Calculated properties

LDA run on YGe3 in Cmcm, (170) surface finished: γ_surf = 1.15 J/m^2
r2SCAN+rVV10 run on Al₄In₆Cd₅S₂₀ in I4̄, no. 82, (121)-oriented surface (remark: may be polar) finished: γ_surf = 0.72 J/m^2
r²SCAN run on IrNi₃Se₈ in R3̄, no. 148, (21̄1̄3)-oriented surface finished: γ_surf = 0.53 J/m^2
r²SCAN run on LuTi8O6 in P2/m, (102) surface finished: γ_surf = 1.56 J/m^2
r²SCAN run on NiCoSi₄ in P4/mmm, no. 123, (100)-oriented surface, spin-unpolarized finished: γ_surf = 1.75 J/m^2
r²SCAN run on CoRe₃B₃ in Cmcm, no. 63, (113)-oriented surface, spin-unpolarized finished: γ_surf = 2.16 J/m^2
r²SCAN run on rock-salt MnN in Fm-3m, (100) surface finished: γ_surf = 0.98 J/m^2
r²SCAN run on MoTi₂N₃ in P3̄m1, no. 164, (011̄3)-oriented surface (remark: perhaps lowered by a distortion) finished: γ_surf = 1.43 J/m^2
r²SCAN run on La4Ni3O10 in Cmce, (010) surface finished: γ_surf = 1.00 J/m^2
r²SCAN run on Cd₈V₁₆C₁₁ in R3̄m, no. 166, (0001)-oriented surface finished: γ_surf = 0.65 J/m^2
r²SCAN run on CuGa₂O₆P in C2/m, no. 12, (021)-oriented surface finished: γ_surf = 0.64 J/m^2
r²SCAN run on Al₂BeC₂ in P3̄m1, no. 164, (112̄0)-oriented surface finished: γ_surf = 1.97 J/m^2